Computed values

formula; space group; case; functional; remark; result
rhodium monosilicide; Pnma, no. 62; interstitial zinc (Zn_{i}); optB86b-vdW on r2SCAN geometries; not checked against measurements; E_sol(Zn) vs. bulk Zn 2.48 eV
an extra Sb atom in hydrogenated amorphous silicon carbide (SiC:H) with 42% H; -; charge -1, Fermi level at mid-gap, mean over cells' lowest sites; HSE06 on r2SCAN geometries; "not checked against measurements; the glass is a bond-switching model"; solution energy relative to a free Sb atom -0.04 eV
rhodium aluminide; Pm-3m, no. 221; S bound to the Al vacancy, S next to 8 Rh and 5 Al, including the vacancy's formation, S taken from S2 gas, removed Al referred to the pure element; r2SCAN+rVV10 on rescaled r2SCAN geometries; not checked against measurements; "heat of solution without zero-point correction 3.54 eV; solution energy E_sol with r²SCAN ZPE 3.56 eV"
Ti2CN; I41/amd, no. 141; O bound to the N vacancy, O next to 6 Ti, including the vacancy's formation, O taken from H2O with release of H2, removed N referred to the pure element; RPBE on rescaled r2SCAN geometries; not checked against measurements; "heat of solution without zero-point correction 0.40 eV; solution energy E_sol with r²SCAN ZPE 0.18 eV"